Formula  Symmetry  Case  Functional  Remark  Result
gadolinium-doped HfO2 in the polar Pca2_1 phase, Gd on 6.25% of cation sites with compensating V_O on 1.56% of O sites  -  (111) film, equibiaxial strain -1%, one SQS realization, cell contents Hf30Gd2O63  r2SCAN+rVV10  -  mass per unit volume 10.434 g/cm³; effective polar-mode frequency 311 cm⁻¹
the reaction SiOC(CH3)(CHC(CH3)(O))* → acac* + Si* on Ni/Si-terminated NiSi(111)  -  acac: acetylacetonate  harmonic transition-state theory on rev-vdW-DF2  this method missed its lab check on barriers; the surface itself rearranges; the barrier may be too low, as DFT didn't follow the whole path  log10 of the forward rate constant in s⁻¹ at 200 °C 8.2; log10 of the forward rate constant in s⁻¹ at 300 °C 8.9; log10 of the forward rate constant in s⁻¹ at 400 °C 9.5; common logarithm of the rate constant of the back reaction in s⁻¹ per site, at 300 °C and unit coverages 3.7
monoclinic CuAl  C2/m, No. 12  interstitial Cl, unit cell angle β = 125°  RPBE  not checked against measurements; a host atom left its site as it relaxed  relative formation energy of Cl (most stable site = 0) under extreme Cu-rich conditions, at which a native defect forms at no energy cost 0.67 eV; relative formation energy of Cl (most stable site = 0) under extreme Al-rich conditions, at which a native defect forms at no energy cost 0.93 eV; ΔE_f relative to the most stable Cl site (midpoint chemical potentials) 0.73 eV
MoOI2 adsorbed on the Si-terminated Mo5Si3(110) surface  -  -  detailed balance with unit sticking on RPBE//rev-vdW-DF2  the same calculation in rev-vdW-DF2 missed its lab check on binding energies  common logarithm of the desorption rate coefficient k_des in s⁻¹ at 200 °C -10.2; common logarithm of the desorption rate coefficient k_des in s⁻¹ at 300 °C -5.0; common logarithm of the desorption rate coefficient k_des in s⁻¹ at 400 °C -1.3
non-crystalline In–Ga–Zn oxide with [In]:[Ga]:[Zn] = 4:2:3  -  In atom (bonded to 5 O; 3.93 Å from the defect) at an O vacancy holding one H (charge -1; as H on metal; the missing O was bonded to 2 In and 2 Zn; nearest metals Zn at 1.8 Å, Zn at 1.9 Å, In at 2.1 Å, In at 2.5 Å and Zn at 3.6 Å)  LAK on r2SCAN geometries  such values missed their lab check, which had only other elements; a learned potential made the glass; it may ionize in a larger cell; metals trap two of the electrons, and in HSE06 such forms are almost never as stable as charge +1  ¹¹⁵In quadrupolar coupling constant C_Q 188 MHz
non-crystalline In–Ga–Zn oxide with [In]:[Ga]:[Zn] = 1:3:2  -  O atom (neighbours Ga at 1.85 Å (which has 4 O), Ga at 1.99 Å (4 O), Zn at 1.99 Å (4 O), In at 2.37 Å (5 O); 2.45 Å from the defect) at an O vacancy (charge 0; the missing O was bonded to 2 In and 1 Ga; nearest metals In at 1.6 Å, Ga at 1.9 Å, In at 2.0 Å, Ga at 3.2 Å and Ga at 3.2 Å)  r2SCAN with a full core hole  such values missed their lab check; a learned potential made the glass  O K-edge XAS onset shift vs. the same atom in the defect-free structure -0.74 eV; change in oxygen K-edge X-ray absorption centroid energy from that of the same atom without the defect -0.04 eV
non-crystalline SiO2 with free OH at an areal density of 1.4 nm⁻²  -  etch step (*O)3Si(OH) + HF(g) → (*O)3SiF + H2O(g) (HF replacing OH), at the silicon atom originally bound to oxygen at 1.62, 1.63, 1.65 and 1.66 Å, with the 1.62 Å bond being cleaved, 1.45 nm² slab model  r2SCAN+rVV10  this method missed its lab check on barriers; one patch of a glass that a learned potential made; one site of one small amorphous model; the surface is metastable, as it has a lower form  energy barrier from the adsorbed reactants to the transition state 0.97 eV; saddle-point energy relative to the separated-reactant asymptote 0.48 eV; E(TS) − E(adsorbed products) 1.11 eV
amorphous In-Ga-Zn oxide (In:Ga:Zn = 3:1:1)  -  O atom (bonded to 3 In and 1 Zn; 2.79 Å from the defect) at an O vacancy (charge +2; the missing O was bonded to 4 In; nearest metals In at 2.3 Å, In at 2.4 Å, In at 2.5 Å, In at 2.6 Å and In at 3.6 Å)  LAK on r2SCAN geometries  such values missed their lab check; a learned potential made the glass; the sign means little, as η is near 1  C_Q(¹⁷O) 2.57 MHz
gas-phase reaction BCl2(NiPr2) → BCl2(NHiPr) + propene  -  -  transition-state theory on r2SCAN-D4//PBE0-D3(BJ)  not checked against measurements  log10(k∞/s⁻¹) at 200 °C -17.3; log10(k∞/s⁻¹) at 300 °C -11.7; log10(k∞/s⁻¹) at 400 °C -7.8
gaseous YCl2(SMe)  -  name: dichloro(methanethiolato)yttrium  binary-encounter-Bethe (BEB) theory on Hartree-Fock orbitals with an ωB97M-V threshold  not checked against measurements; Hartree-Fock's electronic state may differ from DFT's  peak electron-impact TICS 16.7 Å²; peak position of the electron-impact ionization cross section 68 eV
hexagonal boron nitride  -  Ga atom occupying a B lattice site  r2SCAN+rVV10 with HSE06 band edges  may be too deep  ZPL energy for hole capture by the -2 charge state 4.54 eV; d_FC (hole capture, initial charge state -2) 1.02 eV; average phonon energy for hole capture in charge state -2 93 meV; lower-bound Huang-Rhys factor for capture of a hole by the defect with charge -2 11.0; classical activation energy for non-radiative capture of a hole by the defect with charge -2 3.05 eV; free-to-bound emission linewidth at 300 K (hole capture in charge state -2) 0.74 eV
aqueous cleavage of the P-O bond of PO(OH)2-OSi(OH)3 (a cluster model of phosphosilicate glass) by HF with H3O⁺  -  3 extra explicit H2O, [preassociated etchant] = 1 M, associative mechanism  ωB97M-V/SMD//B3LYP-D4  this method missed its lab check  G_rel of the reactant complex (RC) at 25 °C, with the infinitely separated reactants set to zero 5.4 kJ mol⁻¹; Gibbs free energy of the first transition state (P-F bond formation and H transfer) relative to the separated reactants at 25 °C 75.8 kJ mol⁻¹; relative Gibbs energy of intermediate 1 (adduct, 25 °C, separated reactants = 0) 49.0 kJ mol⁻¹; TS2 free energy referenced to the free reactants (H-transfer step, T = 25 °C) 81.9 kJ mol⁻¹; free energy of intermediate 2 (an adduct) with respect to the isolated reactants at 25 °C 80.5 kJ mol⁻¹; Gibbs free energy of TS3 (P-O bond cleavage and H transfer) relative to the separated reactants at 25 °C 93.6 kJ mol⁻¹
CoCp2 adsorbed on Mo(110), with half a layer of O in threefold hollows (2×1)  -  molecularly adsorbed at 0.89 per nm²  r2SCAN+rVV10  not checked against measurements  energy of adsorption, negative when adsorption is favorable -1.36 eV
Si(001)-2x1:Cl  -  reaction PH3(g) + Cl* → PH2* + HCl(g) (exchange with a surface group; the two bonds swap partners) at a surface Ge atom next to Ge, 2.36 nm² surface cell  r2SCAN+rVV10  -  new P-Ge bond length in the product 2.33 Å
bare, unpassivated (100) TiN  -  N atom (bonded to N and O, and to Ti of the surface) of intact adsorbed N2O, areal coverage of 0.86 per square nanometer  RPBE ΔSCF on r2SCAN+rVV10 geometries  its lab check passed, but had no case like this; at best metastable, as a reacted form is lower  N 1s XPS peak position on a Fermi-referenced binding-energy scale calibrated with one measured line 401.04 eV; ΔBE(N 1s) vs. the substrate peak 3.83 eV
CH3NCO adsorbed on Cu(111)  -  -  rev-vdW-DF2  -  minimum adsorbate–surface N–Cu distance 2.05 Å; minimum adsorbate–surface C–Cu distance 1.99 Å; intramolecular C–H bond length of the adsorbed species 1.10 Å; longest C-N bond length in the adsorbate 1.48 Å; intramolecular C–O bond length of the adsorbed species 1.21 Å
YNi2Si2  I4/mmm  r2SCAN structure  HSE06 + Boltzmann transport with a constant mean free path  the same calculation in r2SCAN missed its lab check; the mean Hall coefficient's sign depends on the scattering that is assumed  ordinary R_H at 295 K (H ∥ a, low-field limit, negative if electron-like) 0.460 ×10⁻¹⁰ m³/C; ordinary Hall coefficient R_0 in the low-field limit (T = 295 K, H ∥ c, negative for electrons) -1.04 ×10⁻¹⁰ m³/C; 295 K ordinary Hall coeff. (low field, avg. over directions, − for electrons, + for holes) -0.040 ×10⁻¹⁰ m³/C
β-Si3N4  P63/m  La on Si's site, with the pure elements as reservoirs  r2SCAN with HSE06 band edges  not converged with the cell's size; not checked against measurements  defect formation energy with E_F halfway between the VBM and CBM 3.44 eV; preferred defect charge q with the electron chemical potential at mid-gap -1 e
complex of ReCl4 with SiH3Cl produced in the gas-phase abstraction reaction between ReCl5 and SiH3  -  multiplicity = 4  ωB97X-D3(BJ)  -  entropy with respect to the infinitely separated reactants (298 K, 1 bar) -133.1 J/(mol K); Hirshfeld fragment charge (first reactant) -0.19 e; spin density summed over the first reactant's atoms 2.99
clean Si(001)-(2×1) with one P atom in the nearest equivalent top-layer site not bonded to the reaction site  -  reaction PH3(g) → PH2* + H* (dissociative adsorption) at the two atoms of one dimer (bare Si and bare Si), 2.36 nm² surface cell  rev-vdW-DF2//r2SCAN+rVV10  not checked against measurements  reaction energy ΔE, separated reactants → product -2.19 eV
adsorbate-free Pt (111) facet  -  C atom (in C9H9O3Ru; bonded to 3 H and C) of the adsorbed product of the step Ru(dmbd)(CO)3 → C9H9O3Ru* + H* (Ru(dmbd)(CO)3 dissociates at a C-H bond of one of the diene's methyls; dmbd = 2,3-dimethylbutadiene), areal coverage of 0.94 per square nanometer  RPBE ΔSCF on r2SCAN+rVV10 geometries  its lab check passed, but had no case like this; the program warned about the relaxation's electronic state; the product may have lower forms  C 1s XPS peak position on a Fermi-referenced binding-energy scale calibrated with one measured line 284.05 eV
isolated silver adatom on an unsupported phosphorene monolayer  -  -  rev-vdW-DF2  -  favored charge state with the Fermi energy at the gap centre 0.00 e
polar orthorhombic (Pca2_1) Hf0.5Zr0.5O2, Al on 6.25% of cation sites, Gd on 6.25% of cation sites, compensating O vacancies on 3.12% of O sites  -  zero stress, single Hf14Zr14Al2Gd2O62 SQS, single domain, axis 1 ∥ long axis, axis 3 ∥ P (fluorite reference)  r2SCAN+rVV10  not checked against measurements  elastic constant C11 319 GPa; elastic constant C22 381 GPa; elastic constant C33 362 GPa; elastic constant C23 130 GPa; elastic constant C13 122 GPa; elastic constant C12 148 GPa
gaseous CH2I2  -  -  PBE0-D3(BJ)  -  coordination bond length C-H, central atom to ligand 1.083 Å; coordination bond length C-I, central atom to ligand 2.122 Å; IAO partial charge of the central C atom -0.60 e; Bader partial charge on the C centre -0.34 e
gas-phase reaction Ga(NEt2)3 → Ga(NHEt)(NEt2)2 + C2H4  -  -  CCSD(T)//PBE0-D3(BJ)  not checked against measurements  one-step enthalpic barrier at 298 K 267.4 kJ mol⁻¹
N-doped amorphous In-Ga-O (one N_O, In:Ga = 3:1)  -  O site originally coordinated by three In atoms at 2.06, 2.07 and 2.10 Å  HSE06 (relaxed in HSE06)  a learned potential made the glass; not checked against measurements, and a related check on crystals missed; one site in one model  transition level ε(+/0) measured down from the CBM 0.47 eV; transition level ε(0/-) measured down from the CBM -0.23 eV; transition level ε(+/-) measured from the VBM 2.18 eV; transition level ε(+/0) measured from the VBM 1.83 eV; transition level ε(0/-) measured from the VBM 2.53 eV
aqueous conversion of [Cu(NO3)(H2O)5]⁺ (octahedral, doublet, ligand bound by 1 O) to [Cu(NO3)(H2O)4]⁺ (square pyramidal, doublet, ligand bound by 1 O)  -  balanced by liquid water; ligand, in any protonation state: nitrate  ωB97M-V/SMD//B3LYP-D4 with no outer waters  not checked against measurements  change in standard Gibbs free energy at 25 °C 3.7 kJ mol⁻¹
P42/nmc tetragonal Hf0.5Zr0.5O2, Ca on 6.25% of cation sites, compensating O vacancies on 3.12% of O sites  -  film constrained in plane to the (001) net of the polar phase, biaxially strained by +2%, own lowest-energy orientation, alloy modeled by one Hf15Zr15Ca2O62 SQS  r2SCAN+rVV10  the tetragonal cell is distorted, and is tetragonal only on average  O effective coordination number 3.2; average bond length of O 2.147 Å
gaseous Ti(NEt2)2⁻  -  doublet, anion of: bis(diethylamido)titanium  ωB97X-D3(BJ)  -  Hirshfeld charge on Ti -0.09 e; Hirshfeld charge on each diethylamido ligand -0.46 e; Hirshfeld spin population ρ_spin(Ti) 1.11; Hirshfeld spin population on each diethylamido ligand -0.06
cubic columbium (Nb)  Im-3m, No. 229  freestanding 3.05-nm-thick (110)-oriented thin film, 13 monolayers, 300 K, transport along [1-1-1]  r2SCAN  not checked against measurements  Sharvin conductance per width G_Sh/W at a Fermi-level offset of -0.2 eV 62.4 G₀/nm; Sharvin conductance per width G_Sh/W at a Fermi-level offset of -0.1 eV 62.0 G₀/nm; Sharvin conductance per width G_Sh/W at a Fermi-level offset of +0.1 eV 53.9 G₀/nm; Sharvin conductance per width G_Sh/W at a Fermi-level offset of +0.2 eV 51.1 G₀/nm
gas-phase reaction Se(OiPr)2 + H2O → Se(OH)(OiPr) + iPrOH  -  -  transition-state theory on r2SCAN-D4//PBE0-D3(BJ)  not checked against measurements; the barrier from the reactants' complex may be much higher  common logarithm of the pseudo-unimolecular rate constant in s⁻¹ at 200 °C with the co-reactant at 100 Pa -8.9; common logarithm of the pseudo-unimolecular rate constant in s⁻¹ at 300 °C with the co-reactant at 100 Pa -7.0; common logarithm of the pseudo-unimolecular rate constant in s⁻¹ at 400 °C with the co-reactant at 100 Pa -5.6
a 2-atom Ir cluster on monolayer MoSe2  -  lowest form found, unreacted with the surface  HSE06+D3(BJ)//r2SCAN+rVV10  the same calculation in r2SCAN+rVV10 missed its lab check; rests on an intact structure that is metastable against reacting with the surface; the flat form isn't level  E_b/n relative to isolated adatoms (positive = attractive) 0.32 eV; binding energy of one atom to the rest of the adsorbed cluster, relative to an isolated adatom (positive if bound) 0.64 eV; cohesive energy per atom of the adsorbed cluster, including its bonding to the surface, vs. free atoms (positive = bound) 3.17 eV